PBE run on CdZn3S2Te2 (Cmm2), (010) biaxial strain, ε_∥ = +2%, ε_⊥ = 0 finished: theoretical E_gap = 0.70 eV
LDA run on CdSnS2 (R3m), uniaxial [1-100] strain of -1.5% (remark: doubtful: the gap is so narrow that the bands may be inverted) finished: conduction-band effective mass = 0.34 mₑ
rVV10 run on SbBN2 (C2/m) finished: density = 4.736 g/cm³, average distance from each atom to its closest neighbor = 1.627 Å, lattice constant a = 16.00 Å, b lattice parameter = 2.857 Å, length of lattice vector c = 5.000 Å, cell angle beta (conventional cell) = 99.80 °
PBE run on Nb2CN (P4/nmm) finished: lattice constant a = 3.145 Å, length of lattice vector c = 8.931 Å, density = 7.965 g/cm³, average distance from each atom to its closest neighbor = 2.207 Å
HSE06 run on WMoTe4, two-dimensional (2D) nanosheet finished: theoretical E_gap = 1.54 eV
AM05 run on γ-MoC (P-6m2), fixed MoN cell finished: density of states within about 0.2 eV of the Fermi energy = 0.206 states/eV per atom, average Fermi velocity = 5.651 10⁵ m/s
PBE+D3(BJ) run on In5Ga3Se6S2 (P3m1) finished: lattice constant a = 3.891 Å, length of lattice vector c = 32.68 Å, density = 5.120 g/cm³, average distance from each atom to its closest neighbor = 2.555 Å, shortest center-to-vertex distance in the Ga coordination polyhedron = 2.451 Å, first-shell Ga bond distance (max.) = 2.623 Å
LDA run on rocksalt NbC finished: E_f = -0.64 eV/atom [expt.: formation enthalpy = -138.9 kJ/mol (298 K)]